Computed values

trigonal RbAgSiBr6 (#149) / DFT (r2SCAN) / elastic constant C33 12.98 GPa / elastic constant C44 5.93 GPa / polycrystalline Poisson's ratio ν (Hill average) 0.362 / longitudinal sound velocity v_l (polycrystalline) 2.272 km/s / v_t (polycrystal) 1.057 km/s / Debye temperature from elastic constants 108.6 K
Cs2VBr4I2 (I4/mmm) / SevenNet-l3i5 (machine-learned potential) / enthalpy of formation -1.30 eV atom⁻¹
MoAl5 (P6322) / AM05 / DOS within ~0.4 eV of E_F 0.200 states/eV per atom
Ru3Co4Sn2 (P-3m1) / PET-OMat-S (machine-learned potential) (remark: not the ground state) / lowest zone-centre optic mode frequency (negative when imaginary) 64.56 cm-1
monoclinic Ir2Co8CuNi intermetallic (#5) / DFT (PBEsol) / crystal density 12.08 g/cm³ / mean nearest-neighbor separation 2.474 Å / lattice parameter a 8.357 Å / lattice constant b 7.531 Å / unit-cell edge length c 4.344 Å / lattice angle β of the conventional cell 100.3 °
TiPt3SiGe (P-6m2) / DFT (PBEsol) / DOS within ~0.2 eV of E_F 0.603 states/eV per atom / spin polarisation in the vicinity of the Fermi level 10.24 % / maximum atom-resolved spin moment 0.308 Bohr magnetons
rhombohedral NaBe4Bi3 intermetallic (#166) / SevenNet-l3i5 (machine-learned potential) (remark: doubtful: it relaxed to a cell whose proportions differ from the given one's by over 8%; without LO-TO splitting) / highest-frequency Γ mode without LO–TO splitting 399 cm-1
monoclinic BaSbAs2 (#12), at 2 GPa / WC / DOS within ~0.2 eV of E_F 0.117 states/eV per atom